| Crystal | Space group | System | Method | Remark | Result |
|---|---|---|---|---|---|
| amorphous SiO₂ with 4.1 OH per 100 Å² of surface | - | bis(ethylcyclopentadienyl)ruthenium adsorbed on a full inhibitor layer of dichlorodimethylsilane (bound by SiMe2Cl2 + H* → SiC2H6Cl* + HCl; 2.8 per nm²), lateral cell area: 1.45 nm² | transition-state theory on r2SCAN+rVV10 | not checked against measurements; one patch of a glass that a learned potential made; the slab has a lower form; with estimated vibrations | log10 of the rate coefficient for molecular desorption in s⁻¹ at 150 °C 12.2 |
| Co at the Mo(001)/TiN(001) coincidence interface | - | on the highest-compression Mo site, 1 solute per 0.79 nm², 8:9 surface-cell ratio, 45° in-plane rotation, TiN under -0.7% and -0.7% strain | DFT-r2SCAN | not checked against measurements; an idealized interface, with no sites tried inside the TiN | energy change on moving the solute from a substitutional site in bulk Mo to the segregation site -0.79 eV |
| Ru(0001), with a quarter layer of O in hcp hollows (2×2) | - | surface O atom (bonded to 3 Ru, and to Hf of the adsorbate; 0.2 Å above the adsorbate-free surface's top heavy atom) beside intact adsorbed HfCl4, coverage 0.99 per nm² | r2SCAN on r2SCAN+rVV10 geometries | - | Q_Bader of O (ground state) -1.07 e; O Bader charge (core-hole state, incl. hole charge) -0.74 e |
| amorphous TiO₂ with 4.1 OH per 100 Å² of surface | - | reaction Ru(tmm)(CO)3 → Ru(tmm)(CO)2* + CO (Ru(tmm)(CO)3 = tricarbonyl(trimethylenemethane)ruthenium) at a full inhibitor layer of butylphosphonic acid (bound by BuPO3H2 + OH* → PC4H10O3* + H2O; 3.4 per nm²), supercell area 1.46 nm², p_gas = 10 Pa | transition-state theory on optB88-vdW//r2SCAN+rVV10 | not checked against measurements; one patch of a glass that a learned potential made; with estimated vibrations | log10 k_fwd (k_fwd in s⁻¹, adsorbed reactant) at 250 °C -9.5 |
| bare (110) face of tungsten | - | bis(ethylbenzene)molybdenum adsorbed on a full inhibitor layer of acetic acid (bound by AcOH → C2H3O2* + ½ H2; 7.4 per nm²), lateral cell area: 1.48 nm² | r2SCAN+rVV10 | not checked against measurements | adsorption energy for molecular (undissociated) adsorption, negative if favourable -0.76 eV |
| reaction Ir(acac)(CO)2* + O* → Ir(CH3C(O)CC(CH3)O)(CO)2* + OH* on Ir(111) precovered with 7.4 O per nm² | - | 1.61 nm² cell, acac: acetylacetonate | RPBE//rev-vdW-DF2 | - | reaction barrier referenced to the separately adsorbed reactants 2.42 eV |
| ordered Hf₀.₅Zr₀.₅O₂ | Pc | Cu_{Hf}, polar orthorhombic phase, Hf and Zr in alternate (001) planes, charge -2, spin 1/2, about C1 symmetry, nucleus: Cu with 5 O at 1.99 to 2.21 Å, part of the defect and with the most spin | r2SCAN on HSE06 geometries | transition-metal guests' couplings missed their lab check; the orbital term is left out, and may be large | ⁶³Cu anisotropic hyperfine constant b (A∥ = a + 2b) -261 MHz |
| gas-phase reaction As(OMe)3 + H2O → As(OH)(OMe)2 + MeOH | - | - | r2SCAN-D4//PBE0-D3(BJ) | not checked against measurements | heat of reaction at 298 K (ΔH, negative if exothermic) 0.0 kJ/mol |
| gaseous Zr(OH)⁻ | - | triplet, anion of: hydroxozirconium | B2GP-PLYP-D3(BJ)//ωB97X-D3(BJ) | the singlet is spin-contaminated, so the true gap is probably about twice this; spin-contaminated | singlet–triplet electronic energy gap (E_S − E_T) 0.22 eV |
| low-density amorphous structure of InGaZnO₄ at 5.24 grams per cubic centimetre | - | O atom (bonded to 2 Ga and 1 Zn; 2.87 Å from the defect) at an O vacancy holding one H (charge -1; as H on metal; the missing O was bonded to 2 In and 2 Zn; nearest metals In at 1.7 Å, Zn at 1.8 Å, In at 2.1 Å, Zn at 2.3 Å and Ga at 3.4 Å) | DFT-r2SCAN | not checked against measurements; a learned potential made the glass; it may ionize in a larger cell; metals trap two of the electrons, and in HSE06 such forms are almost never as stable as charge +1; without the cell's charged background, about 0.2 eV higher per unit of positive charge; with the core hole its sign may differ | initial-state chemical shift of the O 1s binding energy from its mean in the defect-free film 0.19 eV; initial-state chemical shift of the O 1s XPS binding energy from the same atom's defect-free value 0.08 eV |
| reaction TaBr5(g) + 9/2 SiH3N(CH3)2(g) → TaSi2(s) + 9/2 CH3NCH2(g) + 5/2 SiBr2(g) + 9 H2(g) | - | - | ωB97M-V with measured sublimation enthalpies and rev-vdW-DF2's formation energy of the solid | this method missed its lab check | 298 K reaction enthalpy 7.51 eV |
| NaCl-type AlN with 6.25% Zn and 2.08% W substitution on the cation sublattice | - | zero external stress, random alloy modelled by one Al₄₄Zn₃WN₄₈ SQS | HSE06 on r2SCAN+rVV10 geometries | not checked against measurements | valence band offset relative to the wurtzite phase (anion-aligned) 0.46 eV; conduction band minimum relative to that of the wurtzite phase, anion-aligned 0.00 eV |
| antiparallel bilayer ZrSe₂ sliding from AbC AcB to AbC BaC stacking | - | site letters run upward through the stack, cations lowercase and anions uppercase | rev-vdW-DF2 | not checked against measurements; sensitive to the choice of valence shells | shear domain wall energy γ_DW from the Frenkel-Kontorova model 0.618 eV/nm; tensile domain-wall energy per unit length in the FK model 0.970 eV/nm; Frenkel–Kontorova width of a tensile-type domain wall 6.83 nm |
| elementary step HI(ads) + O(ads) → OH(ads) + I(ads) on Mo(321) | - | - | harmonic transition-state theory on optB88-vdW//rev-vdW-DF2 | the same calculation in rev-vdW-DF2 missed its lab check on barriers | log10 k_fwd (s⁻¹ per site, unit coverages) at 200 °C 12.4; log10 k_fwd (s⁻¹ per site, unit coverages) at 300 °C 12.4; log10 k_fwd (s⁻¹ per site, unit coverages) at 400 °C 12.5; log10 k_b (s⁻¹ per site, unit coverages) at 300 °C -1.4 |
| an N vacancy in a stack of amorphous HfO2 and amorphous SiO2 between TiN(001) electrodes with 1.7 more O per nm² | - | in the electrode's outer plane at interface 1 (with the amorphous HfO2), at a site bonded to 5 Ti, 8.6×10¹³ per cm² | DFT-r2SCAN | one site in one model | shortest Ti-Ti distance across the vacancy 3.07 angstrom |
| a proton bound to O at the 180° domain wall on (010) in polar orthorhombic (Pca21) HfO2 | - | with the tetragonal pattern reversed and the polar layers in register, which is locally Pbca, charge +1, defect at (0.25, 0.75, 0.25) of the non-polar parent's cell, 3-fold O site, one defect per 53 Å² of wall | HSE06 on r2SCAN+rVV10 geometries | not checked against measurements; uncorrected for its images' field, which can attract the wall | defect–domain-wall binding energy (positive = attractive) 0.014 eV; defect energy offset between the two domains, magnitude 0.005 eV |
| additional molybdenum atom in the amorphous Ti₃₅Al₁₅N₅₀ matrix | - | largest interstitial voids as initial sites, relaxed, arithmetic mean over sites | RPBE on r2SCAN geometries | not checked against measurements; a learned potential made the glass | formation energy with μ_Mo = E(bulk Mo) 1.45 eV |
| Rh3 cluster on freestanding monolayer MoS₂ with one in 16 top S atoms missing | - | prior to any reaction with the substrate | rev-vdW-DF2 | the same calculation in r2SCAN+rVV10 missed its lab check | energy of the heaped or upright form less the flat-lying form 1.86 eV |
| the reaction Al(iPr-amd)Cl* → AlCl* + iPr-amd* on Al/Ni-terminated NiAl(110) | - | iPr-amd: N,N'-diisopropylacetamidinate | r2SCAN+rVV10//rev-vdW-DF2 | this method puts whole depositions too far uphill | surface reaction energy ΔE, each adsorbate in its own cell 0.60 eV |
| anatase TiO₂ co-doped with 1 Ba substituting for Ti and 2 interstitial H per 8 formula units | - | space group P1, lowest-energy configuration sampled, fully relaxed at zero pressure, a ≤ b in the parent anatase frame, single domain, strain held fixed, 0 K | DFT-PBEsol | the same calculation in r2SCAN+rVV10 missed its lab check; its symmetry isn't settled | a-axis relative permittivity between −1 and +1 MV/cm 50.0; induced dipole moment per unit volume along a at 1 MV/cm (stiffer bias polarity) 4.16 μC cm⁻²; ESD at 1 MV/cm along a (stiffer bias polarity) 2.05 J/cm³; change in a-axis polarization from 0 to 1 MV/cm for the field polarity with the larger response 4.52 μC cm⁻²; dielectric energy density under 1 MV/cm applied in the more polarizable sense along a 2.22 J/cm³ |
| 3C-gallium phosphide | - | Y_{Ga}, neutral, defect concentration 1 × 10²⁰ cm⁻³ | HSE06 (partly with r2SCAN force constants) + T-matrix and Boltzmann transport | the same calculation in r2SCAN missed its lab check; from a small supercell, whose images affect the defect strongly | average rate of phonon scattering by defects at 0.5 THz 0.054 ns⁻¹; average rate of phonon scattering by defects at 1 THz 1.2 ns⁻¹; average rate of phonon scattering by defects at 1.5 THz 16 ns⁻¹; average rate of phonon scattering by defects at 2 THz 230 ns⁻¹; average rate of phonon scattering by defects at 3 THz 79 ns⁻¹ |
| Ru(0001)/a-Al₂O₃/Ru(0001) | - | O atom (bonded to 3 Al at 1.78 to 1.91 Å; 5.0 Å into the amorphous Al2O3 from the electrode's outer plane) in a stack | PBEsol ΔSCF on r2SCAN geometries | atoms' shifts narrowly missed their lab check; one small model of the interface; the stack has a lower, rebuilt form; the shift's zero is unsure by a few tenths of an eV | ΔBE(O 1s) vs. the mean in amorphous Al₂O₃ at 3–5.5 Å from the metal -0.33 eV; initial-state shift of the oxygen 1s binding energy from its average in the amorphous Al₂O₃ at distances of 3 to 5.5 Å from the metal -0.40 eV; final-state contribution to the O 1s core-level shift relative to the mean line in amorphous Al₂O₃ 3 to 5.5 Å from the metal 0.07 eV |
| N on O's site in amorphous In-Ga oxide (In:Ga = 2:1) | - | at an O site originally bonded to Ga at 1.87 Å, Ga at 1.92 Å, In at 2.24 Å | HISS | a learned potential made the glass; not checked against measurements, and a related check on crystals missed; a single hole may be bound too weakly; one site in one model; may include the glass's own relaxation | U_eff -1.04 eV |
| gaseous IrCp(NH3)⁻ | - | doublet, rearranged, anion of: ammine(cyclopentadienyl)iridium | ωB97X-D3(BJ) | - | Hirshfeld atomic charge of Ir -0.37 e; Hirshfeld spin on Ir 0.93 |
| alpha-gallium nitride | - | V_{Ga}-F_{N} complex, total magnetic moment 2 μB for q = +1 and 1 μB for q = 0 | DFT-HSE06 | the spin is unsure; the carrier changes its orbital on the way; such barriers missed their lab check, and real ones can be far lower | Marcus electron-capture barrier, q = +1 1.14 eV; classical hole capture barrier at charge 0 from the configuration coordinate diagram 0.41 eV; hole capture barrier from Marcus theory (initial charge state 0) 0.15 eV |
| amorphous indium gallium zinc oxide with an atomic ratio of In:Ga:Zn = 4:2:3 | - | Zn atom (neighbours O at 1.98, 2.01, 2.03 and 2.05 Å; nearest metal Zn at 3.14 Å; 2.38 Å from the defect) at interstitial H (charge +1; as a hydroxyl; nearest metals Zn at 2.3 Å, Zn at 2.4 Å, Zn at 2.4 Å, In at 2.5 Å and Ga at 3.0 Å) | r2SCAN ΔSCF | not checked against measurements; a learned potential made the glass; without the cell's charged background, about 0.2 eV higher per unit of positive charge | Zn 2p XPS binding energy shift vs. the mean over Zn atoms in the defect-free film 0.71 eV |
| gas-phase reaction [B(OiPr)3]2 → 2 B(OiPr)3 | - | - | ωB97M(2)//PBE0-D3(BJ) | not checked against measurements; the dimer is a loose pair | Δ_dissH(298 K) 27.7 kJ/mol |
| 4H-silicon carbide | P6₃mc | vanadium-for-C substitution, 4H, C k site, +3 charge state, off-center V, resembling a vacancy–interstitial pair | DFT-HSE06 | from a small supercell, whose images affect the defect strongly | d(V–Si) for the 4th closest Si atom among the neighbours of V and of its initial site 3.43 angstrom; V–Si stretching force constant for the 4th nearest Si among the neighbors of V and of its initial site -1.1 eV/Å² |
| SiH2(NMe2)2 adsorbed on hydroxylated monoclinic HfO2(-111), with 2.3 terminal OH and 2.3 bridging OH per nm² | - | intact molecule, surface coverage 0.76 nm^-2 | r2SCAN+rVV10 | a bond of the surface opens | net Bader charge of the adsorbate 0.22 e; vacuum energy level shift on adsorption -0.31 eV |
| electron-attachment-induced cleavage of vapor-phase SnClI₃ into neutral SnClI₂ and the atomic iodine anion | - | - | r2SCAN-D4//ωB97X-D3(BJ) | not checked against measurements | minimum energy thermochemically required for the reaction at 0 K -0.80 eV |
| amorphous In-Ga oxide (In:Ga = 1:1) | - | Ga atom (bonded to 5 O at 1.85 to 2.11 Å), defect-free, quenched sample 2 | DFT-r2SCAN | such values missed their lab check; a learned potential made the glass | ⁷¹Ga quadrupole coupling C_Q (eQV_zz/h) 15.2 MHz; quadrupolar asymmetry parameter η_Q 0.60 |
| reaction Rh(cyclo[CH2CH2CHCHCH2CHCHCH])(acac)* → Rh(acac)* + cyclo[CH2CH2CHCHCH2CHCHCH]* on Rh(211) | - | acac: acetylacetonate | harmonic transition-state theory on optB88-vdW//rev-vdW-DF2 | the same calculation in rev-vdW-DF2 missed its lab check on barriers | decadic logarithm of the forward rate coefficient in s⁻¹ at 200 °C 7.3; decadic logarithm of the forward rate coefficient in s⁻¹ at 300 °C 8.2; decadic logarithm of the forward rate coefficient in s⁻¹ at 400 °C 8.9; log10 k_b (s⁻¹ per site, unit coverages) at 300 °C 7.2 |